tetragonal Ni₅GaAs (space group P4/mmm) was studied in HLE17, where its density of states within about 0.4 eV of the Fermi energy equals 0.343 states/eV per atom. A neutral N interstitial in Nb2MoCrN4 (space group C2/m) (32-atom cell) was studied in r2SCAN+rVV10, where its density of states within about 0.4 eV of the Fermi energy equals 0.194 states/eV per atom, its net spin magnetic moment per cell equals 0.071 Bohr magnetons and its maximum spin magnetic moment on a single atom equals 2.309 Bohr magnetons. Within vdW-DF3-opt1, a neutral nickel antisite on the hafnium site in rhombohedral HfNi₄Al₃ (space group R3̄m) (calculated in a cell of 32 atoms) is found to have a density of states within about 0.4 eV of the Fermi energy of 0.531 states/eV per atom. Within WC, a silver dopant on a rhodium site in cubic RhPdCuIn (space group F4̄3m) (1/8 substitution) is found to have a density of states within about 0.4 eV of the Fermi energy of 0.327 states/eV per atom. Na substituting for Ca in Ca2RuZn3 (space group R-3m) (1 in 8) was studied in BEEF-vdW, where its density of states within about 0.4 eV of the Fermi energy equals 0.495 states/eV per atom. Within PBEsol, an oxygen dopant on a carbon site (next to 4 Nb and 1 Ta) in trigonal TaNbC₂ (space group P3̄m1) (6.25% O doping) (remark: doubtful: differences from other cells or methods may come from unequal k-meshes, smearings or other settings) is found to have a density of states within about 0.4 eV of the Fermi energy of 0.423 states/eV per atom. A neutral Pd vacancy (site 2 of 3) in CaPd6Cu6 (space group C2/m) (26-atom cell) was studied in HISS, where its density of states within about 0.4 eV of the Fermi energy equals 0.193 states/eV per atom. V4AuCuC2 (space group P-6m2) was studied in HSE06, where its density of states within about 0.4 eV of the Fermi energy equals 0.496 states/eV per atom. A neutral vacant sulfur site (site 6 of 7) in monoclinic Mo₃ReS₇Te (space group Pm) (calculated in a cell of 24 atoms) was studied in HSE06 (remark: doubtful: the cells may be in different spin or electronic states, so their differences needn't come from the stated change), where its density of states within about 0.4 eV of the Fermi energy equals 0.196 states/eV per atom, its near-E_F spin polarization equals 17.16 %, its net spin magnetic moment per cell equals 1.104 Bohr magnetons and its maximum spin magnetic moment on a single atom equals 0.389 Bohr magnetons. Within PBEsol, a neutral Sn vacancy (site 1 of 2) in AgSn2Sb3 (space group Cc) (36-atom cell) (remark: doubtful: a label or description may not fit the structure that was computed) is found to have a density of states within about 0.4 eV of the Fermi energy of 0.253 states/eV per atom. hexagonal TaMnB₄ (space group P6/mmm) was studied in HSE06, where its density of states within about 0.4 eV of the Fermi energy equals 0.196 states/eV per atom and its maximum spin magnetic moment on a single atom equals 3.111 Bohr magnetons. A neutral titanium antisite on the hafnium site in trigonal HfTiN (space group P3m1) (calculated in a cell of 27 atoms) was studied in SG4, where its density of states within about 0.4 eV of the Fermi energy equals 0.780 states/eV per atom.